1. Ca2OBr2 [Pnma], (100) surface: r2SCAN surface energy 0.23 J/m²
2. BaPbHf2Se2S4 [Pmn21]: HSEsol formation energy -1.60 eV per atom
3. germanium(II) telluride [Cmc2_1, No. 36]: HSE06, on the structure from r2SCAN+D4 electronic permittivity in HSE06 29.09; vs measured: GeTe (R3m): electronic permittivity 35 (2e+20 carriers per cm³, p-type)
4. calcium metavanadate [P-3, No. 147]: r2SCAN density 3.68 g/cm³, energy above competing phases 97 meV/atom, cohesive energy 5.88 eV/atom
5. ordered Hf2Te0.5S0.5 [P6_3/mmc, No. 194]: r2SCAN volume 21.3 Å³ per atom
6. Mg3CdZn2Te6 [Cm, No. 8]: r2SCAN+rVV10 magnetic moment 0.00 μB per atom
7. Ba2CuBi [Fm-3m, No. 225]: r2SCAN+rVV10 density 6.43 g/cm³, energy above competing phases 179 meV/atom, cohesive energy 3.38 eV/atom
8. aluminum trifluoride [Cmcm, No. 63], (110) surface plane: r2SCAN ionization energy 10.54 eV